Simulation summary

According to LAK on r²SCAN geometries, a Zn atom (bonded to 3 O; 3.46 Å from the defect) at an O vacancy holding two H (charge +2; as one H on metal and a hydroxyl; the missing O was bonded to 1 In, 1 Ga and 2 Zn; nearest metals In at 2.0 Å, Zn at 2.2 Å, Zn at 2.4 Å, Ga at 2.6 Å and Zn at 3.5 Å) in amorphous In-Ga-Zn-O (In:Ga:Zn = 1:1:2) (remark: such values missed their lab check; a learned potential made the glass; includes a lasting rearrangement of the glass) has a zinc-67 quadrupolar coupling C_Q of 51.1 MHz.
According to r²SCAN, a Zn atom (bonded to 4 O at 1.89 to 2.31 Å) in amorphous In-Zn-O with In:Zn = 1:5 (pristine, quenched model 2) (remark: such values missed their lab check; a learned potential made the glass; the sign means little, as η is near 1) has a zinc-67 quadrupolar coupling C_Q of 35.6 MHz and an electric field gradient asymmetry parameter of 0.93.
At the r²SCAN level, a Zn atom (bonded to 5 O; 2.40 Å from the defect) at interstitial H (charge -1; as a hydroxyl; nearest metals Zn at 2.4 Å, Ga at 2.4 Å, Ga at 2.8 Å, Ga at 3.4 Å and Ga at 3.6 Å) in amorphous InGaZnO4 (cooled at 270 K/ps) (remark: such values missed their lab check; a learned potential made the glass; metals trap two of the electrons, and in HSE06 such forms are almost never as stable as charge +1; includes a lasting rearrangement of the glass) shows a zinc-67 quadrupolar coupling C_Q of 8.0 MHz and an electric field gradient asymmetry parameter of 0.37.
At the HSE06 on r²SCAN geometries level, a Zn atom (with a share of the trapped electrons; neighbours O at 1.96, 2.05 and 2.07 Å; nearest metal In at 2.67 Å; 2.99 Å from the defect) at interstitial H (charge -1; as a hydroxyl; nearest metals Ga at 2.4 Å, Zn at 2.6 Å, In at 2.9 Å, Zn at 3.0 Å and Zn at 3.0 Å) in amorphous In-Ga-Zn-O (In:Ga:Zn = 1:3:2) (remark: such values missed their lab check; a learned potential made the glass; metals trap two of the electrons, and in HSE06 such forms are almost never as stable as charge +1; includes a lasting rearrangement of the glass) shows a zinc-67 quadrupolar coupling C_Q of -17.9 MHz and an electric field gradient asymmetry parameter of 0.62.
According to r²SCAN, a Zn atom (bonded to 5 O; 3.14 Å from the defect) at an O vacancy holding one H (charge +1; as H on metal; the missing O was bonded to 3 Ga; nearest metals Ga at 1.8 Å, Ga at 2.0 Å, Ga at 2.2 Å, Ga at 3.1 Å and Zn at 3.1 Å) in amorphous In-Ga-Zn-O (In:Ga:Zn = 1:4:1) (remark: such values missed their lab check; a learned potential made the glass; the sign means little, as η is near 1) has a zinc-67 quadrupolar coupling C_Q of -15.8 MHz and an electric field gradient asymmetry parameter of 0.94.
At the r²SCAN level, a Zn atom (bonded to 4 O; to 3 O without the defect; 3.46 Å from the defect) at interstitial H (charge +1; as a hydroxyl; nearest metals Zn at 2.5 Å, In at 2.5 Å, Zn at 2.8 Å, In at 2.8 Å and Zn at 2.8 Å) in amorphous In-Ga-Zn oxide (In:Ga:Zn = 1:3:6) (remark: such values missed their lab check; a learned potential made the glass) shows a zinc-67 quadrupolar coupling C_Q of 29.0 MHz and an electric field gradient asymmetry parameter of 0.54.
According to HSE06 on r²SCAN geometries, a Zn atom (bonded to 4 O; to 5 O without the defect; 3.18 Å from the defect) at an O vacancy holding two H (charge 0; as two H on metals; the missing O was bonded to 2 Ga and 1 Zn; nearest metals Zn at 1.9 Å, Ga at 1.9 Å, Ga at 2.1 Å, Ga at 3.0 Å and Ga at 3.1 Å) in amorphous In-Ga-Zn-O (In:Ga:Zn = 1:1:4) (remark: such values missed their lab check; a learned potential made the glass; includes a lasting rearrangement of the glass) has a zinc-67 quadrupolar coupling C_Q of -11.8 MHz.
At the r²SCAN level, a Zn atom (bonded to 4 O; 3.81 Å from the defect) at an O vacancy (charge +2; the missing O was bonded to 4 In; nearest metals In at 1.7 Å, In at 2.1 Å, In at 2.3 Å, In at 2.5 Å and Zn at 3.2 Å) in amorphous In-Ga-Zn-O (In:Ga:Zn = 5:1:6) (remark: such values missed their lab check; a learned potential made the glass; includes a lasting rearrangement of the glass) shows a zinc-67 quadrupolar coupling C_Q of -31.3 MHz and an electric field gradient asymmetry parameter of 0.68.
At the r²SCAN level, a Zn atom (bonded to 6 O; 3.99 Å from the defect) at interstitial H (charge -1; as H on metal; nearest metals In at 1.8 Å, Zn at 1.8 Å, In at 3.0 Å, Zn at 3.1 Å and Zn at 3.2 Å) in amorphous In-Ga-Zn-O (In:Ga:Zn = 2:1:2) (remark: such values missed their lab check; a learned potential made the glass; usually not the lowest form at this charge) shows a zinc-67 quadrupolar coupling C_Q of -30.9 MHz and an electric field gradient asymmetry parameter of 0.77.
At the HSE06 on r²SCAN geometries level, a Zn atom (bonded to 3 O; to 4 O without the defect; 1.56 Å from the defect) at an O vacancy (charge 0; the missing O was bonded to 1 Ga and 3 Zn; nearest metals Zn at 1.5 Å, Zn at 1.6 Å, Zn at 1.6 Å, Ga at 2.7 Å and In at 3.5 Å) in amorphous In-Ga-Zn-O (In:Ga:Zn = 1:2:1) (remark: such values missed their lab check; a learned potential made the glass) shows a zinc-67 quadrupolar coupling C_Q of 24.5 MHz.
According to HSE06 on r²SCAN geometries, a Zn atom (bonded to 4 O; 3.20 Å from the defect) at interstitial H (charge -1; as H on metal; nearest metals Zn at 1.6 Å, In at 1.9 Å, Zn at 2.7 Å, Zn at 2.8 Å and Zn at 2.8 Å) in amorphous In-Zn-O with In:Zn = 1:2 (remark: such values missed their lab check; a learned potential made the glass; the structure isn't a minimum in HSE06; usually not the lowest form at this charge) has a zinc-67 quadrupolar coupling C_Q of -20.6 MHz.
At the HSE06 on r²SCAN geometries level, a Zn atom (bonded to 4 O; 3.45 Å from the defect) at an O vacancy holding one H (charge +1; as H on metal; the missing O was bonded to 2 In, 1 Ga and 1 Zn; nearest metals In at 2.0 Å, In at 2.2 Å, Zn at 2.5 Å, Ga at 2.8 Å and Zn at 3.6 Å) in amorphous In-Ga-Zn-O (In:Ga:Zn = 5:1:3) (remark: such values missed their lab check; a learned potential made the glass; the structure isn't a minimum in HSE06) shows a zinc-67 quadrupolar coupling C_Q of 17.2 MHz.
At the r²SCAN level, a Zn atom (bonded to 4 O; 3.16 Å from the defect) at an O vacancy holding one H (charge +1; as H on metal; the missing O was bonded to 1 In and 3 Zn; nearest metals Zn at 1.9 Å, In at 2.1 Å, Zn at 2.3 Å, Zn at 2.8 Å and Zn at 3.2 Å) in amorphous In-Zn-O with In:Zn = 1:3 (remark: such values missed their lab check; a learned potential made the glass; the sign means little, as η is near 1) shows a zinc-67 quadrupolar coupling C_Q of 22.0 MHz and an electric field gradient asymmetry parameter of 0.93.
According to r²SCAN, a Zn atom (bonded to 3 O and 1 H; to 4 O without the defect; 1.69 Å from the defect) at an O vacancy holding one H (charge -1; as H on metal; the missing O was bonded to 2 Ga and 1 Zn; nearest metals Ga at 1.3 Å, Ga at 2.0 Å, Zn at 2.1 Å, Ga at 3.1 Å and Ga at 3.3 Å) in amorphous Ga-Zn-O with Ga:Zn = 2:1 (remark: such values missed their lab check; a learned potential made the glass; metals trap two of the electrons, and in HSE06 such forms are almost never as stable as charge +1; the sign means little, as η is near 1) has a zinc-67 quadrupolar coupling C_Q of -26.8 MHz and an electric field gradient asymmetry parameter of 0.94.
According to LAK on r²SCAN geometries, a Zn atom (bonded to 4 O; 3.55 Å from the defect) at interstitial H (charge -1; as H on metal; nearest metals Ga at 1.6 Å, Zn at 2.1 Å, In at 3.1 Å, Zn at 3.2 Å and In at 3.3 Å) in amorphous In-Ga-Zn-O (In:Ga:Zn = 3:1:2) (remark: such values missed their lab check; a learned potential made the glass; usually not the lowest form at this charge; includes a lasting rearrangement of the glass) has a zinc-67 quadrupolar coupling C_Q of 35.6 MHz.
According to LAK on r²SCAN geometries, a Zn atom (bonded to 5 O at 1.98 to 2.27 Å) in amorphous In-Ga-Zn-O (In:Ga:Zn = 2:2:1) (pristine, quenched model 4) (remark: such values missed their lab check; a learned potential made the glass) has a zinc-67 quadrupolar coupling C_Q of -17.1 MHz.
At the LAK on r²SCAN geometries level, a Zn atom (bonded to 4 O; 3.04 Å from the defect) at interstitial H (charge +1; as a hydroxyl; nearest metals In at 2.3 Å, Zn at 2.5 Å, In at 2.6 Å, Zn at 3.0 Å and In at 3.1 Å) in amorphous In-Ga-Zn-O (In:Ga:Zn = 2:1:3) (remark: such values missed their lab check; a learned potential made the glass; the sign means little, as η is near 1) shows a zinc-67 quadrupolar coupling C_Q of 22.5 MHz.
According to r²SCAN, a Zn atom (bonded to 3 O and 1 H; to 4 O without the defect; 1.76 Å from the defect) at interstitial H (charge -1; as H on metal; nearest metals Zn at 1.6 Å, Zn at 1.8 Å, Zn at 2.8 Å, Zn at 3.2 Å and Ga at 3.3 Å) in amorphous Ga-Zn-O with Ga:Zn = 1:2 (remark: such values missed their lab check; a learned potential made the glass; usually not the lowest form at this charge; includes a lasting rearrangement of the glass; the sign means little, as η is near 1) has a zinc-67 quadrupolar coupling C_Q of -14.9 MHz and an electric field gradient asymmetry parameter of 0.90.
According to LAK on r²SCAN geometries, a Zn atom (bonded to 4 O at 1.91 to 2.01 Å) in amorphous In-Zn-O with In:Zn = 1:1 (pristine, quenched model 1) (remark: such values missed their lab check; a learned potential made the glass) has a zinc-67 quadrupolar coupling C_Q of 10.1 MHz.